{"formula": "the third transition state in the aqueous cleavage of the Mo-O bond of MoO2(OH)-OMoO2OH (a cluster model of MoO3) by HF2⁻", "case": "1 further explicit water, etchant at 1 mol/L, a path on which the metal first binds the new group; at this point: Mo-O breaks and H transfer", "xc": "ωB97M-V/SMD//B3LYP-D4", "Wiberg bond index of the Mo–O bond to the leaving group": 0.13, "q_IAO(central Mo) [e]": 1.94, "IAO partial charge of the leaving oxygen atom [e]": -0.74}
{"formula": "Ru2Al3", "sg": "I4/mmm", "case": "Re on the Ru site (Re_Ru), Δμi ≤ 0 and vacancy E_f ≥ 0 as the only bounds on the rich limits, no limits from other compounds", "xc": "optB86b-vdW on r2SCAN geometries", "remark": "not checked against measurements", "solution energy of Re under Ru-rich conditions, relative to bulk Re [eV]": 1.80, "solution energy of Re under Al-rich conditions, relative to bulk Re [eV]": 0.12}
{"formula": "bare InAs(110)", "case": "reaction TiCl4 → TiCl3* + Cl* (dissociative adsorption), 1.57 nm² cell", "xc": "r2SCAN+rVV10", "remark": "not checked against measurements", "precursor-state adsorption energy before reaction (negative = bound) [eV]": -1.04, "reaction energy relative to the separated reactants [eV]": -1.08}
{"formula": "a shorted capacitor of polar (Pca21) Hf0.5Zr0.5O2 (001) between O-ended RuO2(100) electrodes", "case": "8 cation planes thick, ordered alloy, rutile RuO2 strained to fit the film, abrupt single-domain model, polarization counted from cubic fluorite, with 1/2 N added for each outermost cation at its top interface, polarized toward the top interface, planes counted from the interface that the polarization points away from", "xc": "r2SCAN+rVV10", "remark": "not checked against measurements", "cation ⟨q_Bader⟩ in cation layer 1 [e]": 2.66, "cation ⟨q_Bader⟩ in cation layer 2 [e]": 2.67, "cation ⟨q_Bader⟩ in cation layer 3 [e]": 2.67, "cation ⟨q_Bader⟩ in cation layer 4 [e]": 2.67, "cation ⟨q_Bader⟩ in cation layer 5 [e]": 2.67, "cation ⟨q_Bader⟩ in cation layer 6 [e]": 2.67}
{"formula": "SiO2(0001) (α-quartz) bearing 9.7 F nm⁻²", "case": "etch step (*O)2SiF2 + F(g) → (*O)SiF3 + *O• (F• breaking the Si-O back bond, from the Si side), 1.44 nm² supercell", "xc": "HSE06-D3(BJ)//r2SCAN+rVV10 with a ωB97M-V cluster correction", "remark": "r2SCAN+rVV10 missed its lab check on barriers; semilocal DFT tends to lower or remove radicals' barriers", "intrinsic barrier from the adsorbed state [eV]": 0.94, "TS energy relative to separated reactants [eV]": 0.88, "reverse reaction barrier [eV]": 1.33}
{"formula": "H-abstraction step Mo((CH3)3CN)2(N(CH3)2)2* → Mo((CH3)3CN)2(CH3NCH2)(N(CH3)2)* + H* on Mo(110) with a CO precoverage of 9.1 per nm²", "case": "supercell area of 1.75 nm²", "xc": "harmonic transition-state theory on optB88-vdW//rev-vdW-DF2", "remark": "the same calculation in rev-vdW-DF2 missed its lab check on clean surfaces' barriers; may be too fast, as any rise to the separated fragments isn't counted", "log10 kf(200 °C) in s⁻¹": 10.2, "log10 kf(300 °C) in s⁻¹": 10.8, "log10 kf(400 °C) in s⁻¹": 11.2}
{"formula": "reaction Al(Me-amd)* → Al* + Me-amd* on Co(0001)", "case": "Me-amd: N,N'-dimethylacetamidinate", "xc": "harmonic transition-state theory on optB88-vdW//rev-vdW-DF2", "remark": "the same calculation in rev-vdW-DF2 missed its lab check on barriers", "log10 kf(200 °C) in s⁻¹": -0.3, "log10 kf(300 °C) in s⁻¹": 1.6, "log10 kf(400 °C) in s⁻¹": 2.9, "log10 of the site-normalized backward rate constant in s⁻¹ at unit coverages, 300 °C": 10.8}
{"formula": "CoSi2(111) with Si–Co–Si trilayer termination and 3.6 O atoms nm⁻² adsorbed on the initially clean surface", "case": "reaction O(g) → O(surface), 1.10 nm² supercell", "xc": "rev-vdW-DF2//r2SCAN+rVV10", "remark": "not checked against measurements; a rebuilt layer, which a real surface needn't reach", "average reaction energy from zero to this coverage [eV]": -6.57}
{"formula": "gas-phase ion-pair formation e⁻ + Ti(CH2Ph)Cl3 → Ti(CH2Ph)Cl2⁺ (rearranged) + Cl⁻ + e⁻", "xc": "r2SCAN-D4//ωB97X-D3(BJ)", "remark": "not checked against measurements", "0 K thermochemical limit for the reaction [eV]": 7.13}
{"formula": "Si(100)-(2×1), with one F on each dimer atom", "case": "C atom (bonded to 3 H and Al; C-Al 1.97 Å; one of 2 alike) of intact adsorbed AlMe3, coverage 0.85 per nm²", "xc": "r2SCAN ΔSCF on r2SCAN+rVV10 geometries", "remark": "not checked against measurements; at best metastable, as a reacted form is lower", "C 1s photoelectron binding-energy shift ΔEb, taking C bonded to 3 H and Al in gaseous (CH3)3Al as zero [eV]": -1.24, "initial-state C 1s binding-energy shift vs. C bound to 3 H and Al in gas-phase trimethylaluminum [eV]": 0.45, "screening (final-state) component of the C 1s XPS shift relative to C bonded to 3 H and Al in free Al(CH3)3 molecules [eV]": -1.69}
{"formula": "tetragonal SrTiO3", "sg": "I4/mcm", "case": "Mg on Ti's site next to a vacancy of O, charge +1, spin 1/2, on the O site with 4 Sr and 2 Ti at a mean 2.49 Å, about C1 symmetry, nucleus: Sr with 12 O at 2.63 to 2.93 Å, 2.89 Å from the atom with the most spin", "xc": "DD-PBE0 on HSE06 geometries", "remark": "this charge is never the stable one; some of the distortion may be the host's own; the isotropic part lacks core polarization", "⁸⁷Sr Fermi contact constant a [MHz]": 2.83, "dipolar hyperfine coupling constant T of ⁸⁷Sr (A∥ = a_iso + 2T) [MHz]": 0.18}
{"formula": "gaseous iPr-fmd", "case": "name: the neutral radical of the N,N'-diisopropylformamidinato ligand", "xc": "G0W0@ωB97X-D3(BJ)//ωB97X-D3(BJ)", "remark": "not checked against measurements", "ionization energy of occupied level 19, counted from the highest, degenerate levels grouped [eV]": 18.0, "ionization energy of occupied level 20, counted from the highest, degenerate levels grouped [eV]": 19.4, "ionization energy of occupied level 21, counted from the highest, degenerate levels grouped [eV]": 20.3, "ionization energy of occupied level 22, counted from the highest, degenerate levels grouped [eV]": 22.5, "ionization energy of occupied level 23, counted from the highest, degenerate levels grouped [eV]": 23.9, "ionization energy of occupied level 24, counted from the highest, degenerate levels grouped [eV]": 24.9}
{"formula": "an α-In2Se3-type monolayer of Al2S2Se (S-Al-S-Al-Se from the bottom)", "case": "the polar form is the one with its fourfold metal below, in a form with sixfold metals and the middle anion off-centre, on the polar form's lattice", "xc": "DFT-LDA", "remark": "not checked against measurements", "total energy referenced to the polar state [meV per 5-atom cell]": 84.27}
{"formula": "β-trisilicon tetranitride", "sg": "P63/m", "case": "C–Ti complex (C_Si–Ti_Si), spin magnetic moments of 1 and 0 μB in charge states +1 and 0, respectively, metastable in charge state 0", "xc": "HISS", "remark": "such values missed their lab check", "luminescence band width at 0 K for capture of an electron by the defect with charge +1 [eV]": 0.67}
{"formula": "bixbyite In2O3", "sg": "Ia-3", "case": "Se on O's site, net spin 0 μB at charge +6 and 1 μB at charge +5", "xc": "HISS + one-dimensional multiphonon theory with HSE06 coupling", "remark": "it has rearranged away from the named sites; one charge is never the lowest (negative U); an unsure charge correction; one vibration describes it poorly; from an extrapolated curve; near or past the s-wave limit, so it only shows fast capture; such values missed their lab check badly, and real capture can be far faster", "direct NMP electron capture cross section, 300 K, charge state +6 [cm²]": 1.5e-13}
{"formula": "wurtzite aluminium nitride", "sg": "P63mc", "case": "Ag on the Al site (Ag_Al), charge -1, spin 1/2, about C3v symmetry, nucleus: N with 4 Al at 1.88 to 1.91 Å, 2.9 Å from the atom with the most spin, mean of 3 alike", "xc": "hybrid DFT (HSE06)", "isotropic part of the nitrogen-14 hyperfine tensor [MHz]": 2.46, "¹⁴N anisotropic hyperfine constant b (A∥ = a + 2b) [MHz]": 1.07, "CQ(¹⁴N) [MHz]": 0.09, "spin-up minus spin-down electron count in the atom's Voronoi cell [electrons]": 0.018, "spin-up minus spin-down s occupation in the atom's PAW sphere [electrons]": 0.001, "spin-up minus spin-down p occupation in the atom's PAW sphere [electrons]": 0.013}
{"formula": "gaseous PMe2(NEtMe)", "case": "name: (ethylmethylamino)dimethylphosphine", "xc": "ωB97X-D3(BJ)", "distance from central P to ligand C [Å]": 1.836, "internuclear separation R(P–N) [Å]": 1.701, "bond angle ∠(C–P–C) [°]": 98, "min ∠C-P-N [°]": 102, "max. bond angle C-P-N [°]": 105}
{"formula": "bare C54-TiSi2(001)", "case": "surface Ti atom (bonded to 7 Si, and to Br of the adsorbate; level with the adsorbate-free surface's top heavy atom) beside adsorbed atomic Br, coverage 0.64 per nm²", "xc": "r2SCAN on r2SCAN+rVV10 geometries", "remark": "the thin slab distorts; the surface is metastable, as it has a lower form; includes a rearrangement of the slab; a bond of the surface opens", "Bader charge on Ti in the ground state [e]": 1.29, "atoms-in-molecules (AIM) charge on Ti with the core vacancy present and its charge counted [e]": 0.89}
{"formula": "Ti3AlC(001)/amorphous HfO2/Ti3AlC(001)", "case": "Al atom (bonded to 1 O at 1.90 Å and 7 Ti at 2.61 to 3.11 Å; 3.2 Å from the defect's centre; in the electrode's outer plane) at Al on Hf's site (2.9 Å into the amorphous HfO2 from the electrode's outer plane) in a stack", "xc": "PBEsol ΔSCF on r2SCAN geometries", "remark": "atoms' shifts narrowly missed their lab check; one small model of the interface; includes a wider rearrangement of the stack; the stack's own moments are left out; the frozen core made Al's shifts 12% off in test molecules", "ΔEB(Al 2p) relative to the same atom in the defect-free system [eV]": 0.79, "Al 2p ΔBE, initial-state part (with defect minus without, same atom) [eV]": 0.68, "core-hole screening contribution to the Al 2p shift with respect to the same atom in the absence of the defect [eV]": 0.11}
{"formula": "cubic indium(III) phosphide", "sg": "F-43m", "case": "Y–vacancy complex (Y_In–V_In), lowest-energy state along the hop path", "xc": "DFT (r2SCAN)", "remark": "a rival form or path lies close; this method missed its lab check", "min eig(Pij), elastic dipole tensor, q = -3, EF − E_VBM = 0 (positive for expansion) [eV]": -5.5, "middle eigenvalue of the elastic dipole tensor, charge state -3, EF at the valence band maximum (positive for lattice expansion) [eV]": -3.7, "most positive principal value of the elastic dipole tensor for charge state -3, Fermi level pinned at the VBM (positive for an expansive defect) [eV]": -3.5}
{"formula": "the aqueous cleavage of the Si-C bond of Si(CH3)(OH)2-CH3 (a cluster model of a low-k organosilicate) by water", "case": "3 further explicit waters, in pure water, dissociative path", "xc": "DLPNO-CCSD(T)/CBS//B3LYP-D4 plus ωB97M-V/SMD solvation", "remark": "this method missed its lab check; the change with temperature is unreliable", "lg(k/s⁻¹) per bond from Eyring theory in pure H2O at 80 °C": -20.4, "lg(k/s⁻¹) per bond from Eyring theory in pure H2O at 160 °C": -15.9}
{"formula": "ZB Al0.75Sc0.25N containing 2.08% magnesium and 2.08% silicon (cation basis)", "case": "fully relaxed Al34Sc12SiMgN48 supercell, one special quasi-random structure", "xc": "r2SCAN+rVV10", "CN_eff(Si)": 4.0, "mean bond length at Si sites [Å]": 1.787, "CN_eff(N)": 3.8, "mean bond length at N sites [Å]": 1.931}
{"formula": "gallium(III) phosphide (GaP)", "sg": "F-43m", "case": "knocked-on phosphorus atom, single 13.1 eV recoil event, 4 Ga nearest neighbours, 144-atom supercell at 0 K, initial velocity ~3° from [100] and 52° from the vector to one of those neighbours, aimed to miss the Ga atom 4.2 Å ahead by 1.8 Å", "xc": "RPBE on r2SCAN geometries", "remark": "not checked against measurements", "excess potential energy ΔE_pot over the pristine lattice at the trajectory's highest-energy snapshot [eV]": 10.40}
{"formula": "polar orthorhombic (Pca21) Hf0.5Zr0.5O2 with Ba on 3.12% of the cation sites and compensating vacancies on 1.56% of the O sites", "case": "(001) film at -1% biaxial strain, one quasi-random Zr16Hf15BaO63 cell, uniform polarization reversal with oxygen crossing the cation planes, through Pbcm", "xc": "HSE06 on r2SCAN+rVV10 geometries", "calculated band-gap energy (at the transition state) [eV]": 5.2}